First-principles data

According to r2SCAN meta-GGA, Ru solute at the Σ5(310)[001] STGB in fcc Ir (Ir substitutional site, 2.9 Å off the boundary plane, 1 solute/0.94 nm²) (remark: this method missed its lab check) has a segregation energy ΔE_seg from a bulk Ir substitutional site (negative if bound) of 0.02 eV.